Computed values

YMgSn2 in P4/mmm was studied in r2SCAN (remark: metallic, and in good metals electrons carry most of the heat), where its carrier thermal conductivity LσT at 300 K calculated with PBEsol equals 44 W m-1 K-1, its B/G equals 2.60, its speed of longitudinal sound waves equals 3.93 km s⁻¹, its S-wave velocity VS equals 1.98 km s⁻¹, its mean sound velocity vm equals 2.22 km s⁻¹, its θD equals 227 K and its κph,min equals 0.52 W m-1 K-1.